YCrOSe₂ (C2/m, No. 12) | r²SCAN | ω_p 0.41 eV | rms electron group velocity at E_F 1.82 ×10⁵ m/s | interconnect figure of merit ρλ 680 ×10⁻¹⁶ Ω m² | smallest principal plasma frequency 0.28 eV | ω_p,max 0.50 eV | ρλ product along the best axis 548 ×10⁻¹⁶ Ω m²
MgZr₂Co₂ (P4/mbm, No. 127) | r²SCAN | ω_p 2.39 eV | rms electron group velocity at E_F 1.98 ×10⁵ m/s | interconnect figure of merit ρλ 18.6 ×10⁻¹⁶ Ω m² | smallest principal plasma frequency 2.26 eV | ω_p,max 2.46 eV | ρλ product along the best axis 17.6 ×10⁻¹⁶ Ω m²
MnAu₆Zn₂ (C2/m, No. 12) | r²SCAN | ω_p 5.40 eV | rms electron group velocity at E_F 8.44 ×10⁵ m/s | interconnect figure of merit ρλ 14.9 ×10⁻¹⁶ Ω m² | smallest principal plasma frequency 4.62 eV | ω_p,max 6.25 eV | ρλ product along the best axis 11.4 ×10⁻¹⁶ Ω m²
ordered Sr₀.₅Ca₀.₅Sn₃ (R-3m, No. 166) | r²SCAN | ω_p 3.34 eV | rms electron group velocity at E_F 5.58 ×10⁵ m/s | interconnect figure of merit ρλ 27.5 ×10⁻¹⁶ Ω m² | smallest principal plasma frequency 3.20 eV | ω_p,max 3.40 eV | ρλ product along the best axis 26.4 ×10⁻¹⁶ Ω m²
AgSb₃ (R-3m, No. 166) | r2SCAN+rVV10 | ω_p 7.81 eV | rms electron group velocity at E_F 11.3 ×10⁵ m/s | interconnect figure of merit ρλ 9.78 ×10⁻¹⁶ Ω m² | smallest principal plasma frequency 7.54 eV | ω_p,max 8.33 eV | ρλ product along the best axis 9.04 ×10⁻¹⁶ Ω m²
La₄NiSn₂ (P2₁/m, No. 11) | r²SCAN | ω_p 1.58 eV | rms electron group velocity at E_F 2.30 ×10⁵ m/s | interconnect figure of merit ρλ 49.0 ×10⁻¹⁶ Ω m² | smallest principal plasma frequency 1.38 eV | ω_p,max 1.79 eV | ρλ product along the best axis 39.0 ×10⁻¹⁶ Ω m²
ordered Hf₀.₇₅Zr₀.₂₅Bi (Pmmn, No. 59) | r2SCAN+rVV10 | ω_p 4.29 eV | rms electron group velocity at E_F 5.65 ×10⁵ m/s | interconnect figure of merit ρλ 16.1 ×10⁻¹⁶ Ω m² | smallest principal plasma frequency 3.61 eV | ω_p,max 4.59 eV | ρλ product along the best axis 14.3 ×10⁻¹⁶ Ω m²
NiP (nickel monophosphide) (Pbca, No. 61) | r²SCAN | ω_p 2.56 eV | rms electron group velocity at E_F 3.33 ×10⁵ m/s | interconnect figure of merit ρλ 26.6 ×10⁻¹⁶ Ω m² | smallest principal plasma frequency 2.34 eV | ω_p,max 2.84 eV | ρλ product along the best axis 23.3 ×10⁻¹⁶ Ω m²